r²SCAN run on WC-type ZrS(11-20) slab finished: surface energy = 1.84 J/m²
r2SCAN+rVV10 run on MgHg2Te3 (No. 9) finished: computed least direct gap = 0.65 eV